crystal  space group  case  method  remark  formation enthalpy [eV/atom]  expt.
hexagonal indium(II) sulfide  No. 194  -  DFT-PBEsol  -  -0.41  InS (Pnnm): formation enthalpy -32 kcal/mol (298 K)
orthorhombic CuGaSSe  No. 24  -  SevenNet-0 (machine-learned potential)  -  -0.53  -
CdZn3S2Se2  R3m  -  r²SCAN+D3(BJ)  -  -0.87  -
BiSbSe$_3$  -  two-dimensional crystal  PET-OMat-S (machine-learned potential)  -  -0.33  -
AgCuTcCl6  R3  -  PET-OMat-S (machine-learned potential)  doubtful: it includes the strain energy of another functional's geometry  -0.77  -
trigonal AsGaInP  No. 156  -  DFT-PBEsol  doubtful: it includes the strain energy of another functional's geometry  -0.21  -
orthorhombic PdScZn  No. 63  -  PET-OMat-S (machine-learned potential)  -  -0.71  -
orthorhombic Cl$_2$N$_2$TiZr  No. 25  -  DFT (LDA)  -  -2.16  -
monoclinic ordered MnGa$_{0.6}$Al$_{0.4}$  No. 12  ferromagnetic order  DFT (LDA)  doubtful: it includes the strain energy of another functional's geometry  -0.16  -
orthorhombic KLaO$_6$Ti$_2$  No. 38  -  DFT (LDA)  doubtful: it includes the strain energy of another functional's geometry  -3.40  -
monoclinic Ge$_2$Sc$_2$Te$_5$  No. 8  -  vdW-DF  -  -0.75  -
trigonal CoSiW  No. 151  -  MACE-MPA-0 (machine-learned potential)  -  -0.14  -